According to r²SCAN, ordered Zn0.5Cd0.5O [P4/mmm] (+2.4% uniaxial strain along [001]) has an a of 3.176 Å, a unit cell dimension c of 4.623 Å, a theoretical density of 7.469 g/cc, an average nearest-neighbour interatomic distance of 2.246 Å, a shortest center-to-vertex distance in the Zn coordination polyhedron of 2.246 Å and a maximum first-shell bond length around zinc of 2.312 Å.

At the HSE level, β-cobalt(II) pyroarsenate (at 10 GPa) shows an a of 6.393 Å, a unit-cell parameter b of 8.264 Å, a unit cell dimension c of 4.716 Å, a theoretical density of 5.154 g/cc, an average nearest-neighbour interatomic distance of 1.729 Å and a ΔV/V_0 of -7.040 %.

According to HSE, Ag2ZnSnS4 (AZTS) [I-4] (at 2 GPa) has an a of 5.781 Å, a unit cell dimension c of 10.80 Å, a theoretical density of 4.860 g/cc, an average nearest-neighbour interatomic distance of 2.392 Å, a shortest center-to-vertex distance in the Sn coordination polyhedron of 2.396 Å and a maximum first-shell bond length around tin of 2.396 Å. As measured, Ag2ZnSnS4 (pirquitasite, I-4) at ambient pressure has a = 5.786, c = 10.829 Å (natural mineral) and a density of 4.822 g/cm³ (calculated from X-ray cell, X-ray diffraction).

At the r²SCAN level, Ru3Ni2Al5 [P2/m] shows an a of 6.474 Å, a unit-cell parameter b of 3.022 Å, a unit cell dimension c of 6.494 Å, a theoretical density of 7.261 g/cc, an average nearest-neighbour interatomic distance of 2.508 Å and a cell angle beta (conventional cell) of 90.44 °.